First-principles data

Ga₃Al₃As₅Sb [Cm, no. 8] (+2% biaxial strain in the (001) plane, other dimensions held) was studied in mBJ, where its electron band mass equals 0.14 m_e.
Within PBE+U, fluorite TiO₂ is found to have an electron band mass of 0.86 m_e. In the lab, TiO2 (anatase, I41/amd) shows an electron mass of 1 m_e (smallest effective mass, slightly oxygen-deficient).
Na₆AsPS₄Se₄ [P1, no. 1] (+0.5% biaxial strain in the (001) plane) was studied in PBEsol, where its electron band mass equals 0.50 m_e.
Within vdW-DF-cx, Li₂TaNbO₆ [R3, no. 146] (-2.25% biaxial strain in the (11-20) plane) is found to have an electron band mass of 0.98 m_e.
Mo2Se3Te [P3m1] (-0.5% biaxial strain in the (0001) plane) was studied in PBE+D3(BJ), where its electron band mass equals 0.50 m_e.
AlAs (+1.6% biaxial strain in the (110) plane, other dimensions held) was studied in r2SCAN (remark: doubtful), where its electron band mass equals 0.32 m_e. Experimentally, unstrained AlAs (F-43m) has an electron mass of 0.71 m_e (density-of-states, X minimum).
Within r2SCAN, ZnHgSSe [P3m1, no. 156] (at 1.5 GPa) is found to have an electron band mass of 0.08 m_e.
Within SCAN, RbPbI₂Br [Pmmm, no. 47] (at 4 GPa) is found to have an electron band mass of 0.28 m_e.
Within PBE, willemite-II Si3N4 [I-43d] (+1.6% uniaxial strain along [001]) (remark: doubtful: the k-points may have missed a band edge, or a crossing of bands) is found to have an electron band mass of 0.72 m_e. In experiments on Si3N4 (amorphous), the electron mass is 0.5 m_e (film, approximate value).
Within PBEsol+D3, SnCdO₂ [P4mm, no. 99] is found to have an electron band mass of 0.35 m_e.
Within r2SCAN, Mg2GeHfO6 [R3] is found to have an electron band mass of 0.50 m_e.
Within r2SCAN, KScHf₂O₆ [Amm2, no. 38] (at 5 GPa) (remark: doubtful) is found to have an electron band mass of 2.67 m_e.
Pb2SnTe4 [Ama2] was studied in AM05, where its electron band mass equals 0.43 m_e.
Na₂InCl₃ [P3̄m1, no. 164] was studied in PBEsol, where its electron band mass equals 0.79 m_e.
Within PBE, SnSiO₄ [P2, no. 3] is found to have an electron band mass of 0.47 m_e.
Within LAK, Cs₂CdSeSO₆ [R3m, no. 160] (at 1.5 GPa) is found to have an electron band mass of 0.67 m_e.
Within PBE+D3(BJ), InGaSe₂ [P6̄m2, no. 187] (-0.8% biaxial strain in the (0001) plane) is found to have an electron band mass of 0.09 m_e.
Al₃BAs₄ [R3m, no. 160] was studied in PBEsol, where its electron band mass equals 0.13 m_e.
LuYO₃ [P3m1, no. 156] was studied in PBE, where its electron band mass equals 0.46 m_e.
Within PBEsol, Zn₆S₅Se [P3m1, no. 156] (+1.5% biaxial strain in the (0001) plane) is found to have an electron band mass of 0.15 m_e.
AgAlAs₂P₂ [C2, no. 5] was studied in PBEsol, where its electron band mass equals 0.24 m_e.
Within r2SCAN, elpasolite Cs₂AgBiCl₆ (-3.6% biaxial strain in the (111) plane) is found to have an electron band mass of 0.39 m_e.
HfTiO₄ [I4̄m2, no. 119] was studied in PBEsol (remark: doubtful), where its electron band mass equals 0.75 m_e.
Within AM05, YAlO₃ [Imma, no. 74] is found to have an electron band mass of 0.78 m_e.
Within PBEsol, Ba₂SrTi₃O₉ [Amm2, no. 38] (-1% biaxial strain in the (001) plane) is found to have an electron band mass of 0.61 m_e.
AlPb₂TaO₆ [Pmm2, no. 25] was studied in r2SCAN (remark: doubtful), where its electron band mass equals 0.46 m_e.
Within PBE, InLu3O6 [Pm] is found to have an electron band mass of 0.36 m_e.
Within r2SCAN+D3(BJ), Sc₃InAl₂N₆ [Cm, no. 8] (+1.5% biaxial strain in the (001) plane) is found to have an electron band mass of 0.51 m_e.
Within PBEsol, Mg₂HfZrO₆ [P4/mmm, no. 123] is found to have an electron band mass of 0.24 m_e.
cubic ZrOS (+2.25% biaxial strain in the (001) plane, other dimensions held) was studied in PW91, where its electron band mass equals 1.02 m_e.
An ultrathin sheet of WMoTe₄ (+2.4% biaxial strain in its plane) was studied in PBEsol, where its electron band mass equals 0.37 m_e.
Zr4HfO10 [Immm] was studied in r2SCAN, where its electron band mass equals 0.90 m_e.